Simulation summary

formula; space group; system; functional; remark; result; observed
trigonal CsRbHgF6; P3m1; neutral point defect Rb(i), supercell size: 27 atoms; HSE06; doubtful: the average over energy may be far from the value at the Fermi level itself, and can even change the other way; density of states within about 0.4 eV of the Fermi energy 0.532 states/eV per atom; -
TiRuFeAl; F-43m; (110) surface, 6.3 Å film; PBEsol+DMFT; -; "largest long-lived d-shell local moment in the paramagnetic state 1.212 Bohr magnetons; maximum short-time (τ = 0) d-shell moment 2.076 Bohr magnetons; quasiparticle mass renormalization 1.986"; -
tetragonal W3Si4; I4/mmm; point defect Zn(Si) (10-fold site), 5% Zn doping; AM05; -; density of states within about 0.4 eV of the Fermi energy 0.257 states/eV per atom; -
orthorhombic La7Bi3N2; Cmmm; -; PET-MAD-S 1.6 (machine-learned potential); -; formation energy from the elements -1.14 eV/atom; -
β-CuCNS; R3m; I substituting for S, 1 in 8; r²SCAN; doubtful; calculated maximum gap around the Fermi energy 1.504 eV; CuCNS (β, R3m): optical gap 3.6 eV (p-type, absorption edge at 345 nm, diffuse reflectance)
Ba4NiSbO8; P2/m; -; vdW-DF-cx; -; "calculated maximum gap around the Fermi energy 1.504 eV; calculated E_LUMO − E_HOMO 0.097 eV"; -
FeRh2Pt; I-4m2; (100) surface, 7.6 Å film; LDA; -; "density of states within about 0.2 eV of the Fermi energy 1.429 states/eV per atom; degree of spin polarisation around EF -4.92 %; maximum spin magnetic moment on a single atom 3.034 Bohr magnetons"; -
tetragonal TiPt8; I4/mmm; (100) slab, t_film = 4.1 Å; r²SCAN; -; density of states within about 0.2 eV of the Fermi energy 1.795 states/eV per atom; -
rhombohedral BaPd2Au; R-3m; (10-10) slab, t_film = 6.7 Å; PBEsol; -; surface energy 1.14 J/m2; -
hexagonal HfZr2; P6/mmm; (10-10) slab, t_film = 17.1 Å; r2SCAN+D3(BJ)-ATM; -; density of states within about 0.2 eV of the Fermi energy 0.884 states/eV per atom; -
V3S4; P63/m; W substituting for V, 1 in 12; rMS-RPBEl; doubtful: it includes the strain energy of another functional's geometry; energy of substitution 1.28 eV; -
hexagonal BaFe2Al9; P6/mmm; neutral point defect V(Fe), supercell size: 24 atoms; revTPSS; -; density of states within about 0.4 eV of the Fermi energy 0.424 states/eV per atom; -
orthorhombic Ti3AlO; Cmcm; (110) slab, t_film = 8.7 Å; SevenNet-l3i5 (machine-learned potential); -; surface energy 1.46 J/m2; -
Mg2Y3; P4/mmm; -; HSE06; doubtful: it includes the strain energy of another functional's geometry; formation energy from the elements -0.10 eV/atom; -
tetragonal FeAlO4; I4_1md; neutral point defect V(Al), supercell size: 36 atoms; WC; "not the ground state; doubtful: the moment doesn't fit the electron count, so bands are partly filled on this k-mesh"; "net spin magnetization integrated over the cell 16.75 Bohr magnetons; maximum spin magnetic moment on a single atom 2.118 Bohr magnetons"; -
Li3AcP2; P-3m1; -; HISS; -; V/N 18.9 A^3/atom; -
tetragonal TiW2Mn; P4/nmm; -; MACE-MPA-0 (machine-learned potential); -; V/N 14.9 A^3/atom; -
cubic Hf4Co7Ge6; Im-3m; point defect In(Hf), substituted fraction x = 1/8; HSE06; -; density of states within about 0.4 eV of the Fermi energy 0.405 states/eV per atom; -
monoclinic Au3Ag4; C2/m; -; r2SCAN+rVV10; -; density of states within about 0.2 eV of the Fermi energy 0.252 states/eV per atom; -
Sr2SiF8; C2/m; (001) surface, 8.7 Å film; PBEsol; -; surface energy 0.51 J/m2; -
monoclinic Hf3Ge3N8; C2; point defect Ga(Ge) (site 1 of 2), substituted fraction x = 1/6; AM05; doubtful: it includes the strain energy of another functional's geometry; energy of substitution 0.57 eV; -
rhombohedral ordered Sc2CuGa0.5Al0.5; R-3m; point defect Pb(Al), substituted fraction x = 1/4; BEEF-vdW; doubtful: it includes the strain energy of another functional's geometry; energy of substitution 0.36 eV; -
orthorhombic LaPdZn; Pnma; point defect Ga(Zn), substituted fraction x = 1/8; r²SCAN; -; density of states within about 0.4 eV of the Fermi energy 0.615 states/eV per atom; -
trigonal Y3Ni2AuIn3; P31m; neutral point defect O(i), 27-atom supercell, elemental reference states; r²SCAN; -; ΔEf -4.34 eV; -
cubic Cs2LiFeCl6; Fm-3m; (110) slab, t_film = 7.1 Å; PBEsol; not the ground state; maximum spin magnetic moment on a single atom 3.819 Bohr magnetons; -
CrNi5; P-62m; -; MEAM (force field); -; "elastic constant C44 62.74 GPa; Poisson's ratio from the Hill-averaged bulk and shear moduli 0.311; longitudinal sound speed in the polycrystalline material 5.821 km s⁻¹; vt (polycrystal) 3.050 km s⁻¹; Debye temperature from elastic constants 455.8 K"; -
tetragonal Mg4RhNi; P4/mmm; neutral point defect V(Rh), supercell size: 24 atoms; PBEsol; -; density of states within about 0.4 eV of the Fermi energy 0.453 states/eV per atom; -
trigonal NbW3Mo2C3; P3m1; neutral point defect C(i), supercell size: 36 atoms; r²SCAN; -; density of states within about 0.4 eV of the Fermi energy 0.438 states/eV per atom; -
indium monosulfide (InS); -; 2D sheet; vdW-DF-C09; -; directionally averaged hole effective mass (harmonic mean) 4.359 m_0; -
monoclinic LiTlZnSe2; C2/m; neutral point defect Tl(Zn), supercell size: 30 atoms; r²SCAN; -; "mean outward displacement of first-shell atoms from the defect site 0.260 Å; maximum change in position of a host atom 0.586 Å"; -
monoclinic thallium monotelluride (TlTe); C2/c; point defect In(Tl), substituted fraction x = 1/16; HSE06; doubtful: it includes the strain energy of another functional's geometry; energy of substitution 0.17 eV; -
Ga2Al; P4/mmm; (001) surface, 18.4 Å film; r2SCAN+D3(BJ); -; calculated band-gap energy 0.00 eV; -